DFT results

Task: estimate the DFT (r2SCAN) result for Ca3N2 [Ia-3] (at 600 K).
Answer: percentage ratio of third-order to harmonic forces under classical thermal sampling 22, percent 4-phonon contribution to τ⁻¹ of heat-carrying phonons 5 and wave-like tunneling share of κ$_{L}$ in percent 26

Task: estimate the DFT (r2SCAN) result for YAu$_{2}$ [I4/mmm, No. 139].
Answer: electron-phonon resistivity at 300 K 11.0 μΩ·cm

Task: estimate the r2SCAN + SOC result for holes in SrCu$_{2}$F$_{8}$ [I422, No. 97] (remark: The holes are so heavy that they may hop rather than move in bands, which the calculation assumes).
Answer: Seebeck coefficient (1e+18 cm⁻³ doping, 300 K) 776 μV/K, Seebeck coefficient (1e+19 cm⁻³ doping, 300 K) 578 μV/K, Seebeck coefficient (1e+20 cm⁻³ doping, 300 K) 380 μV/K and Seebeck coefficient (1e+21 cm⁻³ doping, 300 K) 187 μV/K

Q: What does DFT (r2SCAN) give for V2Cr2C3 [C2/m]?
A: The average phonon frequency of the V atoms is 281 cm-1, the average phonon frequency of the Cr atoms is 259 cm-1 and the average phonon frequency of the C atoms is 628 cm-1.

Q: What does r2SCAN and r2SCAN+rVV10 give for TbAgTe$_{2}$ [P-42$_{1}$m, No. 113] (remark: signs depend on the cell's orientation)?
A: The Pockels tensor component r$_{41}$ (electronic part) is 0.12 pm/V and the Pockels tensor component r$_{63}$ (electronic part) is 0.11 pm/V.

Task: estimate the r2SCAN+rVV10 result for Ca$_{4}$SbNTe [Cmcm, No. 63] (at 600 kelvin).
Answer: phononic part of the thermal conductivity 2.0 W/m·K, lattice thermal conductivity without isotope scattering 2.0 W/m·K, lattice contribution to the thermal conductivity with 100 nm grains 1.5 W/m·K, phonon thermal diffusivity D$_{ph}$ 1.3 mm²/s, C$_{V}$/V 1.57 MJ/(m³ K) and specific-heat-weighted anharmonic phonon linewidth in percent of frequency 4.7

Task: estimate the DFT (r2SCAN) result for Ba2LuRuO6 [Fm-3m] (at 300 K).
Answer: wavenumber below which vibrational modes carry 50% of the heat current 75 cm-1 and wavenumber below which vibrational modes carry 90% of the heat current 175 cm-1

Q: What does DFT (r2SCAN) give for K$_{3}$ZnH$_{5}$ [I4/mcm, No. 140]?
A: The √⟨u_c²⟩ of K at 298 K is 0.156 Å, the rms thermal displacement of K atoms normal to the c axis at 298 K is 0.163 Å, the √⟨u_c²⟩ of Zn at 298 K is 0.120 Å, the rms thermal displacement of Zn atoms normal to the c axis at 298 K is 0.140 Å, the √⟨u_c²⟩ of H at 298 K is 0.217 Å and the rms thermal displacement of H atoms normal to the c axis at 298 K is 0.225 Å.